{"formula": "BaSrTiPbO₆", "sg": "Pmm2", "xc": "revPBE", "remark": "doubtful: it includes the strain energy of another functional's geometry", "energy of mixing from Ba2TiPbO6 and Sr2TiPbO6 in the P4mm structure [meV/atom]": 3.679}